DFT results

At the DFT (r2SCAN) level, CuTaVO6 in P-1, triclinic (P-1 site ordering, fraction of unlike pairs = 67%) (remark: not the ground state) shows an energy of formation of -2.33 eV per atom.
At the DFT (r2SCAN) level, ScBiIn2O6 in P-6m2 shows an energy of formation of -2.09 eV per atom.
According to DFT-PBEsol, Y3Co3Sn in Cmcm, orthorhombic has an energy of formation of -0.37 eV per atom.
According to PET-OMat-S (machine-learned potential), pyrite-type nickel diphosphide has an energy of formation of -0.40 eV per atom. Experimentally, NiP2 (C2/c) has a formation enthalpy of -30.9 kcal/mol, or -0.447 eV/atom (298 K).
According to DFT-PBEsol, lutetium disilicide (LuSi2) in I41/amd, tetragonal has an energy of formation of -0.50 eV per atom.
According to hybrid DFT (HSE06), HfTa4Fe in C2/m, monoclinic (remark: doubtful) has an energy of formation of 0.16 eV per atom.
According to hybrid DFT (HSE06), Zr3Te2Se in R32, rhombohedral has an energy of formation of -1.22 eV per atom.
At the DFT-PBEsol level, WAu5 in P-62m shows an energy of formation of 0.26 eV per atom.
According to DFT (r2SCAN), ZnCd3Ta2Pd18 in I4mm has an energy of formation of -0.40 eV per atom.
According to DFT (r2SCAN), Y2NiZn3 in Pmm2 has an energy of formation of -0.42 eV per atom.
At the MACE-MPA-0 (machine-learned potential) level, RuCo5 in Cmmm shows an energy of formation of 0.11 eV per atom.
According to r2SCAN+rVV10, Y4SnPTe2 in Imma, orthorhombic has an energy of formation of -1.48 eV per atom.